[r2SCAN + defect scattering theory] monoclinic AlCu in C2/m, Ti replacing Cu (TiCu), Cu(4i) site with dNN = 2.38 Å (to Al), cell angle β = 125° (remark: not checked against measurements): orientationally averaged specific residual resistivity (dilute limit) = 36.2 μΩ cm per at.%, Δρ0,a/c in the dilute limit = 43.6 μΩ cm per at.%, specific residual resistivity along the b axis (dilute limit) = 32.5 μΩ cm per at.%, c-axis residual resistivity per atomic percent in the dilute limit = 34.3 μΩ cm per at.%